Crystal, Case, Functional, Remark, Harmonic vibrational frequency [1/cm]
bare Si(001)-2×1, "band of the bend of SiH bonded to two Cl and Ge (the higher in wavenumber of 2 such; one mode per cell) at the reacting site after the step SiH2Cl2(g) → SiHCl2* + H* (at the two atoms of one dimer (bare Ge and bare Ge)), cell area 2.4 nm²", DFT-PBEsol, the product may have lower forms, 736